DFT results

monoclinic TiPdSi2 (P21/m) (+1.6% biaxial strain in the (100) plane, other dimensions held) was studied in PBE, where its mean distance to the nearest neighbour equals 2.456 Å, its shortest distance from Ti to its first shell of neighbours equals 2.594 Å and its longest distance from Ti to its first shell of neighbours equals 2.796 Å. trigonal ordered Hf0.6Zr0.4S2 (P-3m1) (+3% shear strain between [1-100] and [11-20]) was studied in PBE+D3(BJ), where its calculated smallest direct gap equals 1.293 eV. trigonal Mo2Ru2CN3 (P3m1) was studied in r2SCAN, where its formation energy equals 0.17 eV per atom. trigonal Zn3S2Te (P3m1) (-2% biaxial strain in the (0001) plane) was studied in LDA, where its lattice constant a equals 3.840 Å, its lattice constant c equals 9.746 Å, its density equals 5.175 g/cm³, its mean distance to the nearest neighbour equals 2.329 Å, its shortest distance from Te to its first shell of neighbours equals 2.499 Å and its longest distance from Te to its first shell of neighbours equals 2.586 Å.